Simulation summary

1. tetragonal samarium vanadate [I41/amd, no. 141], at 300 K: r²SCAN frequency below which heat is carried in 100 nm grains (50%) 73 cm-1, frequency below which heat is carried in 100 nm grains (90%) 259 cm-1
2. Ba2Cu(PO4)2 [C2/m, no. 12], at 300 K: r²SCAN frequency below which heat is carried in 100 nm grains (50%) 61 cm-1, frequency below which heat is carried in 100 nm grains (90%) 204 cm-1
3. monoclinic strontium aluminosilicate [C2/c, no. 15], at 600 K: r²SCAN frequency below which heat is carried in 100 nm grains (50%) 157 cm-1, frequency below which heat is carried in 100 nm grains (90%) 589 cm-1
4. perovskite gadolinium chromite, at 600 K: r2SCAN+U frequency below which heat is carried in 100 nm grains (50%) 71 cm-1, frequency below which heat is carried in 100 nm grains (90%) 296 cm-1
5. Ba5Y8Zn4O21 [I4/m], at 600 K: r²SCAN frequency below which heat is carried in 100 nm grains (50%) 56 cm-1, frequency below which heat is carried in 100 nm grains (90%) 253 cm-1
6. YBiO4 [P21/c, no. 14], at 300 K: r²SCAN frequency below which heat is carried in 100 nm grains (50%) 63 cm-1, frequency below which heat is carried in 100 nm grains (90%) 242 cm-1
7. Mn2GaCr3Se8 [R-3m, no. 166], at 300 K: r²SCAN frequency below which heat is carried in 100 nm grains (50%) 55 cm-1, frequency below which heat is carried in 100 nm grains (90%) 139 cm-1
8. Ba2GeTe5 [Cm, no. 8], at 300 K: r2SCAN+rVV10 frequency below which heat is carried in 100 nm grains (50%) 24 cm-1, frequency below which heat is carried in 100 nm grains (90%) 68 cm-1